Simulation summary

Crystal	System	Method	Remark	Result
2×1-reconstructed Si₀.₅Ge₀.₅(100) surface, one F per dimer atom	etch step H(g) → H (on its neighbour Si), with the surface's Ge-Si parted (the first reaction of H• near the Ge-Si back bond of (*Si)2(*SiF)GeF), near the site: one Si atom starts bonded to Si at 2.35, Ge at 2.39, Ge at 2.40, Ge at 2.40 Å, 1.22 nm² cell	r²SCAN+rVV10	this method missed its lab check on barriers; another bond may react more easily; no saddle was found; one random arrangement of the alloy; semilocal DFT tends to lower or remove radicals' barriers	energy barrier from the start of the reaction path 0.00 eV
H-terminated GaN(0001) apart from the reaction site	reaction GeH4(g) + NH2* → NH(GeH3)* + H2(g) (exchange with a surface group; the two bonds swap partners) at a surface Ga atom, θ_H = 0.75 ML, neighbouring Ga site occupied by H, cell area 1.05 nm²	r²SCAN+rVV10	not checked against measurements; the surface rearranged as it relaxed	Ea (relative to an intermediate) 1.35 eV; transition-state energy relative to the separated reactants -0.02 eV; Ea,rev (from an intermediate) 1.17 eV
α-cristobalite SiO₂(101) surface with 4.9 single silanol groups/nm²	reaction In-O-H* + GaMe3 → In-O-GaMe2* + CH4 (next cycle's ligand exchange; following O-H* + InMe3 → O-InMe2* + CH4 and then O-InMe2* + H2O → O-InMe(OH)* + CH4 and then O-InMe(OH)* + H2O → O-In(OH)2* + CH4; the grafted In is bonded to one O and one OH of the surface), computational cell spanning 1.63 nm^2	r²SCAN+rVV10	this method missed its lab check on barriers; a barrierless path may exist; a higher saddle may lie on the way; the saddle covers only a later part of the step; the starting surface has a lower form	activation energy measured from the first image of the path 1.58 eV; transition-state energy relative to the separated reactants -0.40 eV
Si(100)-(2×1), with one Cl on each dimer atom	etch step (*Si)2(*SiCl)SiCl + Cl(g) → (*Si)2SiCl2 + *SiCl• (Cl• breaking the Si-Si dimer bond; biaxially strained by -2%), 1.14 nm² cell	HSE06-D3(BJ)//r²SCAN+rVV10	this method missed its lab check on barriers; a barrierless path may exist; its electronic state is in doubt; semilocal DFT tends to lower or remove radicals' barriers; the saddle may be that of another motion	reaction barrier with respect to the adsorbed reactant 0.09 eV; overall activation barrier (maximum energy increase from any state to a subsequent one) 0.09 eV
H-terminated Ge(100)-(2×1) (one H per dimer atom)	etch step (*Ge)2(*GeH)GeF + HF(g) + NH3(g) → (*Ge)2GeF2 + *GeH2 + NH3(g) (HF breaking the Ge-Ge dimer bond, with NH3 as the proton's relay), lateral cell size: 1.28 nm²	HSE06-D3(BJ)//r²SCAN+rVV10 with a ωB97M-V cluster correction	r2SCAN+rVV10 missed its lab check on barriers	reaction barrier measured from the adsorbed initial state 0.90 eV; transition-state energy relative to the separated reactants -0.14 eV; transition-state energy relative to the adsorbed products 0.78 eV; overall reaction barrier, taken as the greatest climb from any state to a later one on the energy profile including desorption 0.90 eV
clean AlAs(110) slab	reaction PH2C(CH3)3(g) → PHC(CH3)3* + H* (dissociative adsorption; PHC(CH3)3 goes to the Al atom and H to the As atom) at two bonded surface atoms (bare Al and bare As), computational cell spanning 1.36 nm^2	HSE06-D3(BJ)//r²SCAN+rVV10	r2SCAN+rVV10 missed its lab check on barriers	ΔE‡ relative to the adsorbed reactants 1.54 eV; transition-state energy relative to the separated reactants -0.06 eV; Ea,rev 0.66 eV
non-crystalline ZnSnO₃	reaction Zn-O + H2O → Zn-OH + H-O of one molecule with one Zn-O bond, at one 1.98 Å bond picked for a low product, with the attacked Zn bonded to 5 O, and the leaving O to 2 Zn and 2 Sn at angles of 94°, 102° and 108° to the bond	r²SCAN on r²SCAN+rVV10 geometries	barely checked against measurements; a learned potential made the glass; other bonds change too; probably about 0.2 eV too low, to judge by coupled cluster on molecules; the search is unsure in glasses with a metal; includes the molecule's move from another atom, where it may react more easily; the attacked bond doesn't fully break	barrier height from the molecule's lowest-energy configuration adjacent to the bond 1.61 eV
non-crystalline Si₂N₂O with functional groups at areal densities of 1.7 nm⁻² (NH₂), 3.4 nm⁻² (OH) and 3.4 nm⁻² (NH)	etch step (*NH)2(*O)Si(OH) + HF(g) + H2O(g) → (*NH)(*O)SiF(OH) + *NH2 + H2O(g) (HF breaking the Si-N back bond, with H2O as the proton's relay), fourfold-coordinated Si, initially 1.62/1.66 Å from its O neighbors and 1.70/1.73 Å from its N neighbors, 1.73 Å bond dissociates, 1.18 nm² simulation cell	RPBE//r²SCAN+rVV10	r2SCAN+rVV10 missed its lab check on barriers; a higher saddle may lie on the way; its edge-sharing tetrahedra may be unusually reactive; one patch of a glass that a learned potential made; one site of one small amorphous model; the surface is metastable, as it has a lower form	reaction barrier measured from the adsorbed initial state 1.62 eV
amorphous InGaZnO₄ surface bearing 6.9 OH groups per nm²	reaction O-H* + O-AlEt2* → (O)2AlEt* + C2H6 (later ligand exchange; following O-H* + AlEt3 → O-AlEt2* + C2H6; the grafted Al is bonded to one O and one OH of the surface), 1.16 nm² simulation cell	rev-vdW-DF2//r²SCAN+rVV10	r2SCAN+rVV10 missed its lab check on barriers; one patch of a glass that a learned potential made; other bonds change too; the products lie above the transition state; the saddle covers only part of the step	activation barrier, largest rise from a minimum to a saddle 0.85 eV
clean InAs(001)-β2(2×4)	reaction AsH2C(CH3)3(g) → AsHC(CH3)3* + H* (dissociative adsorption; AsHC(CH3)3 goes to the In atom and H to the As atom) at a threefold atom at the trench's edge and the dimer atom that it bears (bare In and bare As), 2.96 nm² cell	r²SCAN+rVV10	this method missed its lab check on barriers	activation energy with respect to the adsorbed reactant 1.08 eV; transition-state energy relative to the separated reactants 0.06 eV; Ea,rev 0.98 eV
bare Pd(111)	reaction CoCp(CO)2 → Co(C5H5)(CO)* + CO* (dissociative adsorption), 1.05 nm² cell	RPBE//r²SCAN+rVV10	r2SCAN+rVV10 missed its lab check on barriers; its electronic state is in doubt	activation energy with respect to the adsorbed reactant 0.32 eV; transition-state energy relative to the separated reactants -0.32 eV; Ea,rev 0.89 eV
Cl-covered Ge(001)-2×1	reaction SiH2Cl2(g) + Cl* → H* + SiHCl3(g) (exchange with a surface group; the two bonds swap partners) at a surface Sn atom next to Ge, 2.56 nm² simulation cell	ωB97M-V//r²SCAN+rVV10 with a CCSD(T) cluster correction	not checked against measurements	activation energy with respect to the adsorbed reactant 1.46 eV; transition-state energy relative to the separated reactants 1.15 eV; barrier for the back reaction of the adsorbed products 1.68 eV; energetic span of the reaction path, desorption included (largest rise from any state to a later one) 1.46 eV
β-ZrF₄(100) bearing one additional ZrF₄ unit	ligand transfer F* + SiCl4 → Cl* + SiFCl3, which hands Cl to the added Zr atom (originally bonded to 6 F; already with 2 Cl in place of as many F), in-plane supercell area: 1.54 nm2	HSE06-D3(BJ)//r²SCAN+rVV10	r2SCAN+rVV10 missed its lab check on barriers	reaction barrier with respect to the adsorbed reactant 0.79 eV; transition-state energy relative to the separated reactants 0.21 eV; ETS − E_products(ads) 0.35 eV
uncovered monoclinic WO₃ (001)	etch step *W + *OH + HF(g) → *W-F + H2O(g) (HF turning OH into H2O; once the site has reacted with 1 HF), in-plane supercell area: 1.08 nm2	HSE06-D3(BJ)//r²SCAN+rVV10	not checked against measurements; the barrier may be largely the molecule's release from another site	reaction barrier with respect to the adsorbed reactant -0.05 eV; transition-state energy relative to the separated reactants -0.54 eV; ETS − E_products(ads) 0.12 eV
bare TiN(100)	reaction CoCp2 → Co(C5H5)* + C5H5* (dissociative adsorption), 1.16 nm² cell	r²SCAN+rVV10	this method missed its lab check on barriers; its electronic state is in doubt	activation energy with respect to the adsorbed reactant 0.59 eV; transition-state energy relative to the separated reactants -0.38 eV; Ea,rev 1.58 eV; effective energy barrier (largest climb from any state to any later state on the path) 0.59 eV
β-Si3N4(0001) with 6.0 NH2 and 6.0 NH per nm²	etch step (*N)2(*NH)SiF + HF(g) → (*N)(*NH)SiF2 + *NH (HF breaking the Si-N back bond (to *N)), 1.50 nm² cell	RPBE//r²SCAN+rVV10	r2SCAN+rVV10 missed its lab check on barriers	reaction barrier with respect to the adsorbed reactant 1.44 eV; transition-state energy relative to the separated reactants 1.05 eV; reverse reaction barrier 0.16 eV
clean (101̄0) facet of wurtzite-phase ZnO	reaction InMe3 → InMe2* + Me* (dissociative adsorption), 1.34 nm² simulation cell	rev-vdW-DF2//r²SCAN+rVV10	r2SCAN+rVV10 missed its lab check on barriers; a lower path may exist	activation energy with respect to the adsorbed reactant 0.65 eV; transition-state energy relative to the separated reactants -0.99 eV; Ea,rev 0.74 eV
bare monoclinic HfO2(-111)	etch step Cl2(g) → Cl (on 1 Hf and 1 O) + Cl (on 1 Hf), with the surface's Hf-O parted (Cl2 breaking its Cl-Cl bond), 1.31 nm² cell	RPBE//r²SCAN+rVV10	not checked against measurements; a higher saddle may lie on the way; the saddle covers only a later part of the step	reaction barrier with respect to the adsorbed reactant 0.55 eV; transition-state energy relative to the separated reactants 0.56 eV
non-crystalline Y₂O₃	reaction Y-O + NH3 → Y-NH2 + H-O of one molecule with one Y-O bond, for one 2.19 Å Y–O bond chosen for its low-energy transition state, attacked Y coordinated by 6 O, leaving O by 3 Y, Y–O–Y angles 113° and 124° to that bond	rev-vdW-DF2 on r²SCAN+rVV10 geometries	barely checked against measurements; a learned potential made the glass; other bonds change too; probably about 0.2 eV too low, to judge by coupled cluster on molecules; the search is unsure in glasses with a metal; the attacked bond doesn't fully break	barrier height from the molecule's lowest-energy configuration adjacent to the bond 0.27 eV
amorphous Al2O3 with 7.2 F per nm²	ligand transfer F* + SiCl(CH3)3 → Cl* + SiF(CH3)3, which hands Cl to a top Al atom (originally bonded to 2 O and 2 F), 1.11 nm² cell	HSE06-D3(BJ)//r²SCAN+rVV10	r2SCAN+rVV10 missed its lab check on barriers; one patch of a glass that a learned potential made; the barrier may be largely the molecule's release from another site; the surface is metastable, as it has a lower form	reaction barrier with respect to the adsorbed reactant 1.03 eV; transition-state energy relative to the separated reactants 0.10 eV; ETS − E_products(ads) 0.75 eV
non-crystalline CaMgSi₂O₆	reaction Si-O + NH3 → Si-NH2 + H-O of one molecule with one Si-O bond, for a representative 1.68 Å bond between the Si under attack (bound to 4 O) and the leaving-group O (bound to 2 Si and 1 Mg, at 96° and 126° to the bond)	rev-vdW-DF2 on r²SCAN+rVV10 geometries	barely checked against measurements; a learned potential made the glass; other bonds change too; probably about 0.2 eV too low, to judge by coupled cluster on molecules; the search is unsure in glasses with a metal; includes the molecule's move from another atom, where it may react more easily	barrier height from the molecule's lowest-energy configuration adjacent to the bond 0.84 eV
OH-functionalized amorphous Ta₂O₅ at 4.7 OH/nm²	etch step HCl(g) → Cl (held as an anion, near the surface but with no covalent bond to it) + H (on 1 O) (HCl splitting its H-Cl bond, starting over Ta and O), lateral cell size: 1.27 nm²	r²SCAN+rVV10	not checked against measurements; no saddle was found; one patch of a glass that a learned potential made; the barrier from the intact adsorbed state is unknown; the surface is metastable, as it has a lower form	activation energy Ea referenced to the path's starting point 0.00 eV
amorphous HfSiO4	reaction Si-O + NH3 → Si-NH2 + H-O of one molecule with one Si-O bond, mean over 3 typical bonds	rev-vdW-DF2 on r²SCAN+rVV10 geometries	barely checked against measurements; a learned potential made the glass; probably about 0.2 eV too low, to judge by coupled cluster on molecules; the search is unsure in glasses with a metal; at some sites the attacked bond doesn't fully break; the search may have missed a lower form; includes the molecule's move from another atom, where it may react more easily; at some sites a higher saddle may lie on the way	barrier height from the molecule's lowest-energy configuration adjacent to the bond 2.32 eV
unpassivated Al(111) surface	reaction Me* + H* → CH4 (ligand's removal by adsorbed hydrogen; following CH4 → Me* + H*), 1.10 nm² simulation cell	r²SCAN+rVV10	not checked against measurements	forward activation energy 0.97 eV; barrier for the back reaction of the adsorbed products 1.81 eV